DFT results

cesium aluminum antimonide (Cs<sub>6</sub>AlSb<sub>3</sub>) (P2<sub>1</sub>/m, #11) | r2SCAN+rVV10 | formation energy: -0.6 eV/atom
thallium silver magnesium fluoride (TlAgMgF<sub>6</sub>) (P4<sub>2</sub>nm, #102) | DFT-r2SCAN | formation energy: -2.4 eV/atom
ScMg2Rh (Cmcm) | DFT-r2SCAN | formation energy: -0.4 eV/atom
cesium lithium zinc bromide (CsLiZn<sub>2</sub>Br<sub>6</sub>) (C2/c, #15) | r2SCAN+rVV10 | formation energy: -1.3 eV/atom
AlCoGa<sub>2</sub>Ir<sub>2</sub>Ti<sub>3</sub> (Amm2, #38) | DFT-r2SCAN | formation energy: -0.8 eV/atom
BaIO<sub>6</sub>Sc (P312, #149) | DFT-r2SCAN | formation energy: -2.1 eV/atom
V6NiRh (Pm-3) | DFT-r2SCAN | formation energy: -0.3 eV/atom
CsMg2Hg2As3 (P-4m2) | r2SCAN+rVV10 | formation energy: -0.5 eV/atom